DFT results

Crystal	Space group	Case	Method	Remark	Result
ScPt2Ag	I4/mmm, #139	neutral platinum monovacancy, periodic cell with 32 atoms	DFT-r2SCAN	-	density of states within about 0.4 eV of the Fermi energy 0.349 states/eV per atom
copper(II) oxide	P42/mmc, #131	silicon atom occupying an oxygen lattice site, on 1 of 16 sublattice sites	DFT-r2SCAN	-	density of states within about 0.4 eV of the Fermi energy 0.508 states/eV per atom
Hf3Nb4C2N5	Cm, #8	neutral hafnium monovacancy (site 2 of 3), periodic cell with 42 atoms	DFT-r2SCAN	-	density of states within about 0.4 eV of the Fermi energy 0.297 states/eV per atom
Cr3Au5	Cmmm, #65	-	DFT (LDA)	not the ground state	density of states within about 0.4 eV of the Fermi energy 0.928 states/eV per atom; spin polarization near the Fermi level 43.39 %; highest spin magnetic moment among all atomic sites 3.530 μ_B
TiMoCN	P-3m1, #164	neutral titanium-on-molybdenum antisite, periodic cell with 32 atoms	DFT-r2SCAN	-	density of states within about 0.4 eV of the Fermi energy 0.474 states/eV per atom
aluminium diboride	P6/mmm, #191	copper atom occupying an aluminum lattice site, on 1 of 18 sublattice sites	DFT-PBEsol	-	density of states within about 0.4 eV of the Fermi energy 0.113 states/eV per atom
BaAg2CuF8	I-4	neutral Cu interstitial, 24-atom cell	r²SCAN+rVV10	-	density of states within about 0.4 eV of the Fermi energy 0.235 states/eV per atom; spin polarization near the Fermi level -15.18 %; total magnetic moment per cell 3.012 μ_B; highest spin magnetic moment among all atomic sites 0.810 μ_B
BaPd3Ge	Imma, #74	gold atom occupying a palladium lattice site (site 2 of 2), on 1 of 18 sublattice sites	GAM	-	density of states within about 0.4 eV of the Fermi energy 0.439 states/eV per atom
InAl5P4Sb2	P3m1, #156	gallium atom occupying an aluminum lattice site (site 1 of 5), on 1 of 15 sublattice sites	DFT-r2SCAN	-	density of states within about 0.4 eV of the Fermi energy 0.090 states/eV per atom
MgPd3P	P-1	neutral P-on-Pd antisite (site 1 of 3), 30-atom cell	optB88-vdW	-	density of states within about 0.4 eV of the Fermi energy 0.388 states/eV per atom
Sr2Pt4NiGe3	P-4m2, #115	neutral germanium monovacancy (4-fold site), periodic cell with 30 atoms	DFT-r2SCAN	-	density of states within about 0.4 eV of the Fermi energy 0.632 states/eV per atom
Sc5Co2Au	Fmmm	Cu substituting for Au, 1 in 4	r²SCAN+rVV10	-	density of states within about 0.4 eV of the Fermi energy 0.950 states/eV per atom
ordered Sr0.5Ca0.5N2	C2, #5	lutetium atom occupying a strontium lattice site, on 1 of 4 sublattice sites	PBEsol+U	-	density of states within about 0.4 eV of the Fermi energy 0.420 states/eV per atom
L12 TaCo3	Pm-3m, #221	magnesium atom occupying a tantalum lattice site, on 1 of 8 sublattice sites	N12	-	density of states within about 0.4 eV of the Fermi energy 1.228 states/eV per atom
Sc3Ni2Ga	P4/mmm, #123	-	DFT (LDA)	-	density of states within about 0.4 eV of the Fermi energy 0.693 states/eV per atom
Ba2TiRuO6	P4/mmm, #123	neutral titanium-on-barium antisite, periodic cell with 30 atoms	DFT-PBEsol	doubtful: the cells may be in different spin or electronic states, so their differences needn't come from the stated change	density of states within about 0.4 eV of the Fermi energy 0.305 states/eV per atom; total magnetic moment per cell 1.525 μ_B; highest spin magnetic moment among all atomic sites 0.577 μ_B